Computed values

With a mean-field microkinetic model on rev-vdW-DF2 (worse than guessing on published processes), we obtain for thermal ALD of Ru on Ru(0001) from Ru(PhEt)(chd), then O2, then CH3OH (doses: 10 Pa for 2 s then 100 Pa for 10 s then 100 Pa for 10 s, with 5 s purges, PhEt: ethylbenzene, chd: 1,3-cyclohexadiene) (remark: this model missed its lab check; the model has no sink for the precursor's carbon, so any that stays limits growth; self-limited growth) a net Ru growth per cycle at 200 °C of 2.4 atoms/nm², a net Ru growth per cycle at 300 °C of 2.1 atoms/nm² and a net Ru growth per cycle at 400 °C of 1.0 atoms/nm².